First-principles data

Within r2SCAN+rVV10, Si(OEt)4 adsorbed on α-cristobalite SiO2(101) with 4.9 Si-CH3 per nm² (coverage 0.61 per nm², intact) is found to have a surface deformation energy of 0.06 eV, a deformation energy of the adsorbate of 0.03 eV, an adsorbate-surface interaction energy E$_{int}$ at the adsorbed geometry of -0.68 eV and an E$_c$^nl contribution to E$_{ads}$ of -0.52 eV.